r2SCAN+rVV10 predicts that Zn-doped, O-deficient tetragonal ZrO2 (P42/nmc) with Zn on 3.12% of cation sites and compensating vacancies on 1.56% of O sites (epitaxially strained to the (111) plane of the polar phase at 0% biaxial strain, in its own lowest-energy orientation, single Zr31ZnO63 SQS) (remark: this method missed its lab check) has an energy relative to the polar orthorhombic Pca2_1 film of 13.2 meV per formula unit.

r²SCAN gives calcium diffusing by the vacancy mechanism in W in Im-3m (substitutional on the W site, paired with V_W) (remark: not checked against measurements) a barrier to long-range 3D migration of 2.04 eV, an E_saddle,max (solute hops) − E_min (solute–vacancy pair) of 0.38 eV and a binding energy of the solute–vacancy pair (positive values mean binding) of 0.60 eV.

RPBE//rev-vdW-DF2 gives the reaction CH2OH* → CHOH* + H* on Al/Cu-terminated η2-CuAl(001) (axes b < c < a) (remark: not checked against measurements) a ΔEr (each adsorbed species calculated separately) of 0.92 eV.

r2SCAN+rVV10//rev-vdW-DF2 gives the reaction Ir(C2H4)2(Cp)* → Ir(C2H4)2* + (Cp)* on Ir(111) precovered with 5.6 NH per nm² (1.61 nm² cell) (remark: the same calculation in rev-vdW-DF2 missed its lab check on clean surfaces' barriers; counts from the reactant's rearranged layer; the search may have missed a lower arrangement of the layer; a lower path, on which other bonds change too, may exist; the clean surface's value is doubtful; the saddle is mainly another motion than the bond's breaking; it binds differently on the clean surface) a transition-state energy relative to that on the clean surface, both referenced to the gas phase of 1.49 eV.

LDA predicts that Ruddlesden-Popper Sr5Ti4O13 with 2 K for Sr and 2 Ta for Ti in 2 formula units (lowest arrangement found, stress-free, space group C2, the ideal Ruddlesden-Popper cell's axes a ≤ b) (remark: the same calculation in PBEsol on the r2SCAN+rVV10 structure missed its lab check) has an optical dielectric constant along the a axis of 5.47, an optical dielectric constant along the b axis of 5.47 and an ε∞ along c of 5.05.

HSE06 on r2SCAN geometries predicts that an O atom (bonded to 3 In; 3.39 Å from the defect) at interstitial H (charge -1; as a hydroxyl; nearest metals Zn at 2.5 Å, In at 2.6 Å, In at 2.6 Å, In at 2.7 Å and In at 3.1 Å) in amorphous In-Zn-O with In:Zn = 5:1 (remark: such values missed their lab check; a learned potential made the glass; it may ionize in a larger cell; metals trap two of the electrons, and in HSE06 such forms are almost never as stable as charge +1; includes a lasting rearrangement of the glass) has an oxygen-17 quadrupolar coupling C_Q of 4.62 MHz.

DD-PBE0 on HSE06 geometries gives Li on Al's site next to Ti on Al's site in wurtzite AlN in P63mc (charge 0, spin 1/2, about Cs symmetry, nucleus: Ti with 4 N at 1.84 to 1.93 Å, part of the defect, 4.97 Å from the atom with the most spin) (remark: transition-metal guests' couplings missed their lab check) a ⁴⁷Ti isotropic hyperfine coupling constant of -0.67 MHz and a ⁴⁷Ti anisotropic hyperfine coupling b (A∥ = a + 2b) of -0.10 MHz.

r²SCAN gives an O atom (bonded to 2 In and 1 Zn at 1.95 to 2.13 Å) in amorphous In-Zn oxide (In:Zn = 1:3) (defect-free, quenched sample 6) (remark: such values missed their lab check; a learned potential made the glass) an oxygen-17 quadrupolar coupling C_Q of 3.91 MHz and a ηQ of 0.82.